* NbMo2Si6 (C222), -2% biaxial strain in the (001) plane: hybrid DFT (HSE06) calculated band gap 0.0 eV
* hexagonal GaCu2Ti (P63/mmc): hybrid DFT (HSE06) calculated band gap 0.0 eV
* hexagonal VLiTe2 (P63/mmc), -1% (0001) biaxial strain: hybrid DFT (HSE06) calculated band gap 0.7 eV
* cubic IrRuTiMg (F-43m): PBEsol+DMFT calculated band gap 0.0 eV